Calculated properties

Calculations on AlMoGe (P3$_{2}$12, trigonal) with DFT-r2SCAN yield an unscreened free-carrier plasma energy ħω_p of 2.70 eV, a lowest principal unscreened plasma frequency of 2.27 eV, a position of the lowest plasmon resonance of 20.30 eV, an α$_{s}$ (opaque sample) of 54 %, a visible light transmittance of a 10 nm film of 26 % and a spectral width of the indefinite-permittivity range of 0.01 eV.
Calculations on Y$_{6}$GeAs$_{3}$S$_{2}$ (C2/m, monoclinic) with DFT-r2SCAN yield an unscreened free-carrier plasma energy ħω_p of 3.21 eV, a lowest principal unscreened plasma frequency of 3.11 eV, a position of the lowest plasmon resonance of 16.54 eV, an α$_{s}$ (opaque sample) of 65 %, a visible light transmittance of a 10 nm film of 49 % and a spectral width of the indefinite-permittivity range of 0.00 eV.
With DFT-r2SCAN, we obtain for ScPd7Te2 (I4/mmm) an unscreened free-carrier plasma energy ħω_p of 2.98 eV, a lowest principal unscreened plasma frequency of 2.68 eV, a Q$_{LSP}$ (−ε′/ε″) at 633 nm of 0.08, an α$_{s}$ (opaque sample) of 42 %, a visible light transmittance of a 10 nm film of 21 % and a spectral width of the indefinite-permittivity range of 0.00 eV.
Calculations on Ga$_{2}$Rh$_{3}$Mg$_{2}$ (C2/m, monoclinic) with DFT-r2SCAN yield an unscreened free-carrier plasma energy ħω_p of 4.86 eV, a lowest principal unscreened plasma frequency of 4.06 eV, a position of the lowest plasmon resonance of 16.97 eV, a Q$_{LSP}$ (−ε′/ε″) at 633 nm of 0.14, an α$_{s}$ (opaque sample) of 41 % and a visible light transmittance of a 10 nm film of 28 %.
With DFT-r2SCAN, we obtain for La2PdPt3Sb4 (P-4m2) an unscreened free-carrier plasma energy ħω_p of 3.74 eV, a lowest principal unscreened plasma frequency of 2.71 eV, a position of the lowest plasmon resonance of 14.28 eV, an α$_{s}$ (opaque sample) of 46 %, a visible light transmittance of a 10 nm film of 25 % and a spectral width of the indefinite-permittivity range of 0.00 eV.
With DFT-r2SCAN, we obtain for CuGa4RuSc2 (Amm2, orthorhombic) an unscreened free-carrier plasma energy ħω_p of 3.75 eV, a lowest principal unscreened plasma frequency of 2.84 eV, a position of the lowest plasmon resonance of 14.70 eV, an α$_{s}$ (opaque sample) of 44 %, a visible light transmittance of a 10 nm film of 24 % and a spectral width of the indefinite-permittivity range of 0.00 eV.
With DFT-r2SCAN, we obtain for SnCr$_{4}$Nb (F$\bar{4}$3m, cubic) an unscreened free-carrier plasma energy ħω_p of 4.38 eV, a position of the lowest plasmon resonance of 19.38 eV, an α$_{s}$ (opaque sample) of 37 %, a visible light transmittance of a 10 nm film of 12 % and a mean imaginary part of the interband dielectric function from 800 to 2500 nm of 41.
With DFT-r2SCAN, we obtain for LuCu6O8Br (Fm-3m) an unscreened free-carrier plasma energy ħω_p of 1.28 eV, a position of the lowest plasmon resonance of 12.71 eV, an α$_{s}$ (opaque sample) of 72 %, a visible light transmittance of a 10 nm film of 56 % and a mean imaginary part of the interband dielectric function from 800 to 2500 nm of 7.6.
With DFT-r2SCAN, we obtain for Ga$_{3}$Y$_{2}$Ge (Pmm2, orthorhombic) an unscreened free-carrier plasma energy ħω_p of 4.12 eV, a lowest principal unscreened plasma frequency of 3.66 eV, a position of the lowest plasmon resonance of 14.55 eV, an α$_{s}$ (opaque sample) of 46 %, a visible light transmittance of a 10 nm film of 18 % and a spectral width of the indefinite-permittivity range of 0.00 eV.
With DFT-r2SCAN, we obtain for SnRuNiSc (F$\bar{4}$3m, cubic) an unscreened free-carrier plasma energy ħω_p of 3.75 eV, a position of the lowest plasmon resonance of 14.52 eV, an α$_{s}$ (opaque sample) of 50 %, a visible light transmittance of a 10 nm film of 26 % and a mean imaginary part of the interband dielectric function from 800 to 2500 nm of 23.
Calculations on Ir3Ga (Imm2) with DFT-r2SCAN yield an unscreened free-carrier plasma energy ħω_p of 5.18 eV, a lowest principal unscreened plasma frequency of 3.19 eV, a position of the lowest plasmon resonance of 14.33 eV, an α$_{s}$ (opaque sample) of 36 %, a visible light transmittance of a 10 nm film of 14 % and a spectral width of the indefinite-permittivity range of 0.00 eV.
With r2SCAN+U, we obtain for Sr3Fe2TiO9 (P4/mmm) an unscreened free-carrier plasma energy ħω_p of 2.23 eV, a lowest principal unscreened plasma frequency of 1.22 eV, an α$_{s}$ (opaque sample) of 73 %, a visible light transmittance of a 10 nm film of 70 %, a spectral width of the indefinite-permittivity range of 0.00 eV and a mean imaginary part of the interband dielectric function from 800 to 2500 nm of 6.5.
With DFT-r2SCAN, we obtain for Rh$_{2}$YP (Cmcm, orthorhombic) an unscreened free-carrier plasma energy ħω_p of 3.52 eV, a lowest principal unscreened plasma frequency of 2.91 eV, a Q$_{LSP}$ (−ε′/ε″) at 633 nm of 0.07, an α$_{s}$ (opaque sample) of 44 %, a visible light transmittance of a 10 nm film of 23 % and a mean imaginary part of the interband dielectric function from 800 to 2500 nm of 32.
With DFT-r2SCAN, we obtain for D022 hafnium trialuminide an unscreened free-carrier plasma energy ħω_p of 5.01 eV, a lowest principal unscreened plasma frequency of 4.74 eV, a position of the lowest plasmon resonance of 16.67 eV, an α$_{s}$ (opaque sample) of 47 %, a visible light transmittance of a 10 nm film of 16 % and a spectral width of the indefinite-permittivity range of 0.00 eV.
With DFT-r2SCAN, we obtain for Au$_{2}$MgGe (P2$_{1}$/m, monoclinic) an unscreened free-carrier plasma energy ħω_p of 5.85 eV, a lowest principal unscreened plasma frequency of 5.24 eV, a position of the lowest plasmon resonance of 10.74 eV, a Q$_{LSP}$ (−ε′/ε″) at 633 nm of 0.26, an α$_{s}$ (opaque sample) of 30 % and a visible light transmittance of a 10 nm film of 15 %.
Calculations on SnAu$_{4}$MgLa$_{2}$ (P$\bar{3}$m1, trigonal) with DFT-r2SCAN yield an unscreened free-carrier plasma energy ħω_p of 3.87 eV, a lowest principal unscreened plasma frequency of 3.23 eV, a position of the lowest plasmon resonance of 11.94 eV, a Q$_{LSP}$ (−ε′/ε″) at 633 nm of 0.22, an α$_{s}$ (opaque sample) of 41 % and a visible light transmittance of a 10 nm film of 33 %.
Calculations on Ti$_{2}$ZrAs (Cmcm, orthorhombic) with DFT-r2SCAN yield an unscreened free-carrier plasma energy ħω_p of 2.75 eV, a lowest principal unscreened plasma frequency of 2.05 eV, a position of the lowest plasmon resonance of 18.52 eV, an α$_{s}$ (opaque sample) of 46 %, a visible light transmittance of a 10 nm film of 26 % and a spectral width of the indefinite-permittivity range of 0.00 eV.
Calculations on Rh2IrGe4 (C2/m) with DFT-r2SCAN yield an unscreened free-carrier plasma energy ħω_p of 3.92 eV, a lowest principal unscreened plasma frequency of 2.69 eV, a position of the lowest plasmon resonance of 19.60 eV, an α$_{s}$ (opaque sample) of 52 %, a visible light transmittance of a 10 nm film of 26 % and a spectral width of the indefinite-permittivity range of 0.00 eV.
Calculations on Zn$_{2}$Mn (I4/mmm, tetragonal) with DFT-r2SCAN yield an unscreened free-carrier plasma energy ħω_p of 7.52 eV, a position of the lowest plasmon resonance of 13.59 eV, a Q$_{LSP}$ (−ε′/ε″) at 633 nm of 0.44, an α$_{s}$ (opaque sample) of 32 %, a visible light transmittance of a 10 nm film of 27 % and a spectral width of the indefinite-permittivity range of 0.00 eV.
With r2SCAN+rVV10, we obtain for Ba2In3Bi2 (C2/m) an unscreened free-carrier plasma energy ħω_p of 3.05 eV, a lowest principal unscreened plasma frequency of 2.11 eV, a position of the lowest plasmon resonance of 10.35 eV, an α$_{s}$ (opaque sample) of 49 %, a visible light transmittance of a 10 nm film of 27 % and a spectral width of the indefinite-permittivity range of 0.00 eV.
With DFT-r2SCAN, we obtain for Al$_{2}$GaPdSc$_{3}$Ge$_{2}$ (Amm2, orthorhombic) an unscreened free-carrier plasma energy ħω_p of 3.03 eV, a lowest principal unscreened plasma frequency of 2.56 eV, a position of the lowest plasmon resonance of 15.73 eV, an α$_{s}$ (opaque sample) of 48 %, a visible light transmittance of a 10 nm film of 20 % and a spectral width of the indefinite-permittivity range of 0.00 eV.
With DFT-r2SCAN, we obtain for PdPrSb (P6$_{3}$/mmc, hexagonal) an unscreened free-carrier plasma energy ħω_p of 1.86 eV, a lowest principal unscreened plasma frequency of 1.18 eV, a position of the lowest plasmon resonance of 13.21 eV, an α$_{s}$ (opaque sample) of 52 %, a visible light transmittance of a 10 nm film of 33 % and a spectral width of the indefinite-permittivity range of 0.10 eV.
With DFT-r2SCAN, we obtain for Ta3AlC2 (P63/mmc) an unscreened free-carrier plasma energy ħω_p of 1.79 eV, a lowest principal unscreened plasma frequency of 1.59 eV, a position of the lowest plasmon resonance of 22.52 eV, an α$_{s}$ (opaque sample) of 44 %, a visible light transmittance of a 10 nm film of 12 % and a spectral width of the indefinite-permittivity range of 0.00 eV.
With DFT-r2SCAN, we obtain for GaZn$_{3}$Y$_{2}$ (Pmm2, orthorhombic) an unscreened free-carrier plasma energy ħω_p of 4.98 eV, a lowest principal unscreened plasma frequency of 4.09 eV, a position of the lowest plasmon resonance of 13.83 eV, a Q$_{LSP}$ (−ε′/ε″) at 633 nm of 0.57, an α$_{s}$ (opaque sample) of 42 % and a visible light transmittance of a 10 nm film of 43 %.